crystal & space group & system & method & result \\
\hline
In2AlP2As & I4/mmm & - & r2SCAN & volume 19.9 Å³ per atom \\
orthorhombic ordered CaAl$_{1.5}$Ga$_{2.5}$ & Amm2, #38 & - & optPBE-vdW & volume 21.2 Å³ per atom \\
orthorhombic UMo$_{2}$ & Cmcm, #63 & - & HSE06 & density of states within about 0.4 eV of the Fermi level 1.146 states/eV per atom \\
tetragonal Ru$_{4}$CoAu$_{4}$ & I4/mmm, #139 & -2.4% (100) biaxial strain & HSE06 & calculated band gap 0.00 eV \\